{"formula": "VSn3Se8 (vanadium tin selenide)", "sg": "P2/m", "xc": "HSE06+D3(BJ)", "remark": "doubtful: it relaxed to a cell whose proportions differ from the given one's by over 8%", "magnetic moment [μB/atom]": 0.1}
{"formula": "TiNbMn2 intermetallic", "sg": "P4/mmm", "xc": "LDA", "magnetic moment [μB/atom]": 0.0}